Calculated properties

formula & theory & remark & hole barrier [eV] \\
\hline
largely disordered CdRh/amorphous HfO$_{2}$ interface, interfacial oxygen 7 nm⁻² & r²SCAN with HSE06 band edges & a learned potential made the glass; doubtful & 2.235 \\